Computed values

[r2SCAN+rVV10] α-NaVO3 (C2/c, no. 15): shear modulus = 21 GPa, Young's modulus = 53 GPa